* K3OsN3 (Cmcm): r2SCAN distance to the next valence band 0.09 eV
* Na2TlCl3 (Pmc21): r²SCAN+rVV10 electron mass (along a) 0.36 m_e, electron mass (along c) 1.2 m_e, electron mass (along b) 3.2 m_e
* Y8Si3Te4S (R-3m): r²SCAN+rVV10 colour CIELAB (L*) 65, colour CIELAB (a*) 2, colour CIELAB (b*) 3, colour CIELAB (C*) 3
* yttrium titanium oxysulfide (I4/mmm): r2SCAN electron mass (in the ab plane) 0.62 m_e
* BaCaMgF6 (P-31c): r2SCAN shear modulus 22.3 GPa, Young's modulus 59.4 GPa, Poisson ratio 0.33, density 3.50 g/cm³, hydrostatic bulk modulus 56.4 GPa, universal anisotropy index 1.4
* Cs2NpO2F4 (C2/m): HSE06 calculated band gap 4.23 eV
* Ni8Ga2P (Immm): r2SCAN mean Bader charge (Ni) -0.06 e, mean Bader charge (Ga) 0.38 e, mean Bader charge (P) -0.27 e
* TiNb2Ga (P4/mmm): r2SCAN quadrupole coupling size (Nb) 31.0 MHz, highest NQR line (Nb) 4.95 MHz, field gradient Vzz (Ga) -2.39 ×10²¹ V/m², field gradient's asymmetry (Ga) 0.00, quadrupole coupling size (Ga) 9.87 MHz, highest NQR line (Ga) 4.93 MHz